Compound & System & Theory & Remark & Quadrupole coupling C_Q of ¹⁷O [MHz] \\
\hline
low-density amorphous structure of InGaZnO$_{4}$ at 4.75 grams per cubic centimetre & O atom (bonded to 2 In, 1 Ga and 1 Zn; 3.28 Å from the defect) at an O vacancy (charge +2; the missing O was bonded to 2 In and 1 Ga; nearest metals In at 1.9 Å, In at 2.5 Å, Ga at 2.7 Å, Ga at 3.4 Å and In at 3.8 Å) & HSE06 on r2SCAN geometries & such values missed their lab check; a learned potential made the glass & 1.72 \\